{"formula": "ordered Mg₀.₄Cd₀.₄Zn₀.₂Te", "sg": "Cm, No. 8", "case": "neutral Cu interstitial (Cuᵢ), 40-atom cell, from the pure elements", "xc": "SevenNet-l3i5 (machine-learned potential)", "ΔE_f [eV]": 1.16}
{"formula": "Ta2W3Mo2", "sg": "C2/m", "case": "neutral W vacancy (8-fold site), 28-atom cell, from the pure elements", "xc": "GGA-PBEsol", "remark": "doubtful", "ΔE_f [eV]": 4.06}
{"formula": "half-Heusler ZrIrAs", "sg": "F-43m", "case": "neutral As-on-Zr antisite, 48-atom cell, from the pure elements", "xc": "PET-OMAD-S (machine-learned potential)", "ΔE_f [eV]": 1.90}
{"formula": "Mo3SnS6Se2", "sg": "P3m1", "case": "neutral Se-on-Mo antisite (site 1 of 3), 36-atom cell, from the pure elements", "xc": "rVV10", "ΔE_f [eV]": 4.67}
{"formula": "Zr3Ta2AlC2", "sg": "P3m1", "case": "neutral Ta vacancy (site 1 of 2), 32-atom cell, from the pure elements", "xc": "r²SCAN+rVV10+SOC", "ΔE_f [eV]": 3.63}
{"formula": "InGaAl3N5", "sg": "Imm2", "case": "neutral Ga-on-In antisite, 50-atom cell, from the pure elements", "xc": "PET-OMat-S+D3(BJ) (machine-learned potential)", "ΔE_f [eV]": -1.29}
{"formula": "V₁₅Co intermetallic", "sg": "Cmmm, No. 65", "case": "neutral vanadium monovacancy (v_V) (site 3 of 7), 32-atom cell, Co-rich", "xc": "GGA-PBEsol", "ΔE_f [eV]": 2.21}
{"formula": "Sc2Te3", "sg": "P-1", "case": "neutral Te vacancy (site 3 of 6), 40-atom cell, Sc-rich", "xc": "DFT-LDA", "remark": "doubtful: it includes the strain energy of another functional's geometry", "ΔE_f [eV]": 0.82}
{"formula": "Ca₃LaZn₈ intermetallic", "sg": "P3, No. 143", "case": "neutral Zn monovacancy (V_Zn) (site 3 of 4), 36-atom cell, from the pure elements", "xc": "DFT-LDA", "remark": "doubtful: it includes the strain energy of another functional's geometry", "ΔE_f [eV]": 1.07}
{"formula": "ordered Hf₂.₅Zr₀.₅C₂N", "sg": "P3m1, No. 156", "case": "neutral C antisite on the N site (C_N) (site 1 of 2), 48-atom cell, from the pure elements", "xc": "GGA-PBEsol", "ΔE_f [eV]": 1.86}
{"formula": "MgLa₂Ni₄Sb₃ (magnesium lanthanum nickel antimonide)", "sg": "P4̄m2, No. 115", "case": "neutral La monovacancy (V_La), 30-atom cell, from the pure elements", "xc": "r²SCAN", "ΔE_f [eV]": 3.97}
{"formula": "Rh4NiSi2", "sg": "R-3m", "case": "neutral Rh vacancy (5-fold site), 28-atom cell, from the pure elements", "xc": "GGA-PBEsol", "ΔE_f [eV]": 0.59}
{"formula": "W₃Si₅C₈", "sg": "Cm, No. 8", "case": "neutral W monovacancy (V_W) (site 3 of 3), 32-atom cell, from the pure elements", "xc": "HSE", "remark": "doubtful: it includes the strain energy of another functional's geometry", "ΔE_f [eV]": 1.44}
{"formula": "PtAu₃ intermetallic", "sg": "C2/m, No. 12", "case": "neutral H interstitial (Hᵢ), 32-atom cell, Pt-rich", "xc": "GGA-PBEsol", "ΔE_f [eV]": 0.41}
{"formula": "ordered Sc₀.₈₇₅In₀.₁₂₅N", "sg": "Pmmm, No. 47", "case": "neutral In antisite on the Sc site (In_Sc) (site 1 of 4), 32-atom cell, from the pure elements", "xc": "DFT-LDA", "remark": "doubtful: it includes the strain energy of another functional's geometry", "ΔE_f [eV]": 4.76}
{"formula": "Sn₅Ge₇ (tin germanide)", "sg": "P2, No. 3", "case": "neutral Sn monovacancy (V_Sn) (site 4 of 4), 24-atom cell, Sn-rich", "xc": "vdW-DF3-opt2", "remark": "doubtful: it includes the strain energy of another functional's geometry", "ΔE_f [eV]": 2.13}
{"formula": "Mg₃Pd intermetallic", "sg": "P6₃cm, No. 185", "case": "neutral Pd monovacancy (V_Pd), 24-atom cell, Mg-rich", "xc": "r²SCAN+D3(BJ)-ATM", "remark": "doubtful: it includes the strain energy of another functional's geometry", "ΔE_f [eV]": 0.80}
{"formula": "Mg₂In₅Bi intermetallic", "sg": "Pbam, No. 55", "case": "neutral Mg monovacancy (V_Mg), 32-atom cell, from the pure elements", "xc": "GGA-PBEsol", "ΔE_f [eV]": 0.40}
{"formula": "MgCuPI", "sg": "Pmm2, No. 25", "case": "neutral P monovacancy (V_P), 32-atom cell, from the pure elements", "xc": "LAK", "remark": "doubtful: it includes the strain energy of another functional's geometry", "ΔE_f [eV]": 1.02}
{"formula": "Ca3PdGe3", "sg": "Cmcm", "case": "neutral Ge interstitial, 28-atom cell, from the pure elements", "xc": "GGA-PBEsol", "ΔE_f [eV]": 0.98}
{"formula": "Ga₆AlAs₇ (gallium aluminum arsenide)", "sg": "Imm2, No. 44", "case": "neutral Ga antisite on the As site (Ga_As) (site 3 of 4), 28-atom cell, from the pure elements", "xc": "r²SCAN", "ΔE_f [eV]": 2.34}
{"formula": "Ti₂VSi₆ (titanium vanadium silicide)", "sg": "C222, No. 21", "case": "neutral vanadium antisite on the Si site (next to 5 Si, 2 Ti and 3 V), 36-atom cell, from the pure elements", "xc": "r²SCAN+D3(BJ)", "remark": "doubtful: it includes the strain energy of another functional's geometry", "ΔE_f [eV]": 1.41}
{"formula": "Rb2As3", "sg": "Fmmm", "case": "neutral As vacancy (site 2 of 2), 30-atom cell, As-rich", "xc": "r²SCAN+rVV10", "remark": "doubtful: it includes the strain energy of another functional's geometry", "ΔE_f [eV]": 1.32}
{"formula": "MoPO4", "sg": "Cmcm", "case": "neutral Mo interstitial, 48-atom cell, from the pure elements", "xc": "HSE", "remark": "not the ground state; doubtful: it includes the strain energy of another functional's geometry", "ΔE_f [eV]": 5.51}
{"formula": "Ca6Sn2O", "sg": "Fm-3m", "case": "neutral O vacancy, 36-atom cell, from the pure elements", "xc": "SevenNet-0 (machine-learned potential)", "ΔE_f [eV]": 6.79}
{"formula": "niobium oxytribromide (NbOBr₃)", "sg": "P4̄2₁m, No. 113", "case": "neutral Nb monovacancy (V_Nb), 40-atom cell, from the pure elements", "xc": "PET-OMat-S+D3(BJ) (machine-learned potential)", "ΔE_f [eV]": 8.13}
{"formula": "Sr4TaTi3O12", "sg": "Im-3m", "case": "neutral O vacancy (next to 2 Ti), 40-atom cell, from the pure elements", "xc": "r²SCAN+rVV10", "remark": "doubtful: it includes the strain energy of another functional's geometry", "ΔE_f [eV]": 6.65}
{"formula": "Cs₂PbF₆ (cesium lead fluoride)", "sg": "P3̄m1, No. 164", "case": "neutral interstitial Pb (Pbᵢ), 27-atom cell, from the pure elements", "xc": "GGA-PBEsol", "ΔE_f [eV]": -1.04}
{"formula": "TaW3S2Se6", "sg": "P-6m2", "case": "neutral S interstitial, 48-atom cell, from the pure elements", "xc": "HSE06+D3(BJ)", "remark": "doubtful: it includes the strain energy of another functional's geometry", "ΔE_f [eV]": 1.13}
{"formula": "Ru₃Co intermetallic", "sg": "P6̄m2, No. 187", "case": "neutral C interstitial (Cᵢ), 36-atom cell, Co-rich", "xc": "PET-OMat-S (machine-learned potential)", "ΔE_f [eV]": 0.69}
{"formula": "BaAg₂Al₂ intermetallic", "sg": "P4/nmm, No. 129", "case": "neutral O interstitial (Oᵢ), 30-atom cell, from the pure elements", "xc": "vdW-DF-C09", "remark": "doubtful: it includes the strain energy of another functional's geometry", "ΔE_f [eV]": -4.12}
{"formula": "MoFeIr6", "sg": "P4/mmm", "case": "neutral Mo vacancy, 32-atom cell, from the pure elements", "xc": "r²SCAN+rVV10", "remark": "not the ground state; doubtful: it includes the strain energy of another functional's geometry", "ΔE_f [eV]": 3.63}